DFT results

compound, symmetry, method, shear modulus μ [GPa], elastic modulus (E) [GPa], ν, density ρ [g/cm3], bulk modulus under hydrostatic loading [GPa], A^U
Eu4Bi2O, I4/mmm, r²SCAN+rVV10, 29.5, 73.5, 0.24, 8.54, 47.7, 0.32
Cu₃PSe₃S, Cm, r²SCAN, 31.6, 83.3, 0.32, 5.21, 75.9, 0.83
Ti₂Au₂In, P4/mbm, r²SCAN, 52.5, 139, 0.32, 10.9, 129, 0.25
MgHfPt₆, P4/mmm, r²SCAN, 98.4, 258, 0.31, 18.3, 227, 0.29
Ba5Bi2O2, C2/m, r²SCAN+rVV10, 14.6, 37.7, 0.29, 6.13, 29.5, 2.8
V₂Co₃Zn, P4/mmm, r²SCAN, 97.3, 249, 0.28, 8.05, 190, 0.61
HfTiPd₄Zn₂, P4/mmm, r²SCAN, 34.7, 97.4, 0.40, 10.6, 166, 4.1
Li₃Gd(BO₃)₂, P2₁/c, r²SCAN, 43.3, 111, 0.28, 3.92, 84.6, 0.38